DFT results

Task: estimate the r2SCAN result for interstitial H in CuAl in C2/m (cell with β = 125°) (remark: not checked against measurements).
Answer: formation energy relative to that of H's most stable site (extreme Cu-rich limit, where a native defect costs no energy) 0.00 eV, formation energy relative to that of H's most stable site (extreme Al-rich limit, where a native defect costs no energy) 0.21 eV and formation energy relative to that of H's most stable site (chemical potentials midway between their two extremes) 0.00 eV